Simulation summary

We ran r2SCAN+rVV10 on a Ge atom occupying a Co lattice site in Mn2CoAl in #216 (1 in 8) (remark: doubtful: the run may have ended in a false, metastable or unconverged electronic or spin state) and found that its total magnetic moment per cell is 68.95 Bohr magnetons and its maximum local spin moment is 3.868 Bohr magnetons.
We ran DD-PBE0 on a Ru atom occupying a Si lattice site in cubic CaSiO3 perovskite in #221 (1 in 7) and found that its total magnetic moment per cell is 2 Bohr magnetons and its maximum local spin moment is 1.205 Bohr magnetons.
When a Bi atom occupying a Sn lattice site in Sr2SnO4 in #138 (1 in 4) is calculated with PBEsol (remark: doubtful), the total magnetic moment per cell is 0.373 Bohr magnetons and the maximum local spin moment is 0.067 Bohr magnetons.
We ran HSE06 on a Be atom occupying a Cu lattice site in CuAl2O4 in #227 (1 in 4) and found that its total magnetic moment per cell is 3 Bohr magnetons and its maximum local spin moment is 0.829 Bohr magnetons.
When Ti substituting for Sc (14-fold site) in Sc3CoCu2 in P4/mmm (1 in 12) is calculated with r²SCAN (remark: doubtful), the total magnetic moment per cell is 1.935 Bohr magnetons and the maximum local spin moment is 1.198 Bohr magnetons.
When neutral interstitial H in ScPbIO6 in #149 (27-atom cell) is calculated with TASK, the total magnetic moment per cell is 1 Bohr magnetons and the maximum local spin moment is 0.185 Bohr magnetons.
We ran HSE06 on an In atom occupying a Ge lattice site (site 1 of 2) in SnGe2Si13 in #111 (1 in 4) (remark: doubtful) and found that its total magnetic moment per cell is 0.999 Bohr magnetons.
We ran PBEsol on a Ba atom occupying an Y lattice site (site 2 of 2) in CaY2ZrO6 in #146 (1 in 8) and found that its total magnetic moment per cell is 1 Bohr magnetons and its maximum local spin moment is 0.113 Bohr magnetons.
When a Re atom occupying a Ga lattice site (site 2 of 2) in γ-GaSe (12.5% Re) is calculated with rVV10 (remark: doubtful: the moment doesn't fit the electron count, so bands are partly filled on this k-mesh), the total magnetic moment per cell is 1.125 Bohr magnetons and the maximum local spin moment is 0.620 Bohr magnetons.
When a Mn atom occupying a B lattice site in zinc-blende BAs (1 in 27) is calculated with LDA (remark: doubtful: the moment doesn't fit the electron count, so bands are partly filled on this k-mesh), the total magnetic moment per cell is 3.858 Bohr magnetons and the maximum local spin moment is 3.290 Bohr magnetons.
We ran AM05 on Se substituting for N in SiN2 in Pa-3 (1 in 16) and found that its total magnetic moment per cell is 1 Bohr magnetons and its maximum local spin moment is 0.297 Bohr magnetons.
When an Ir atom occupying a Ta lattice site in wolframite-type GaTaO4 (1 in 4) is calculated with r2SCAN+rVV10, the total magnetic moment per cell is 2 Bohr magnetons and the maximum local spin moment is 0.920 Bohr magnetons.
When a neutral O vacancy (6-fold site) in Ca2MnO4 in Cmce (28-atom cell) is calculated with TASK (remark: not the ground state), the total magnetic moment per cell is 14 Bohr magnetons and the maximum local spin moment is 3.668 Bohr magnetons.
When a neutral Zr interstitial in SrZrO3 in #12 (40-atom cell) is calculated with optB88-vdW (remark: doubtful: the moment doesn't fit the electron count, so bands are partly filled on this k-mesh), the total magnetic moment per cell is 0.924 Bohr magnetons and the maximum local spin moment is 0.358 Bohr magnetons.
When an As atom occupying a Se lattice site (next to 3 Bi) in Ba2Bi2Se5 in #164 (1 in 20) is calculated with rVV10 (remark: doubtful: the moment doesn't fit the electron count, so bands are partly filled on this k-mesh), the total magnetic moment per cell is 0.778 Bohr magnetons and the maximum local spin moment is 0.277 Bohr magnetons.
We ran TM on Sr substituting for Ca in CaCoF5 in C2/c (1 in 4) (remark: not the ground state) and found that its total magnetic moment per cell is 16 Bohr magnetons and its maximum local spin moment is 3.183 Bohr magnetons.